Calculated properties

formula; system; method; remark; Et − Ev (0/-1), a-InGa₃Zn₂O₈ [eV]; energy from the 0/-1 transition level up to the amorphous InGa₃Zn₂O₈ CBM [eV]; Et − Ev (0/-1), a-HfO₂ [eV]; energy from the 0/-1 transition level up to the amorphous HfO₂ CBM [eV]
Mg substituting for Ga near the a-HfO₂/a-InGa₃Zn₂O₈ interface; 0.5 Å from interface 2 in a-InGa₃Zn₂O₈, coordinated by 4 O; HSE06; "one site in one model; a metastable level; this method missed its lab check"; 1.00; 1.86; 0.92; 4.63